formula	space group	case	theory	electron affinity [eV]
orthorhombic potassium sodium iodide KNa4I5	Immm	(100)-oriented surface, 6.9 Å slab	r2SCAN+D3(BJ)-ATM	1.92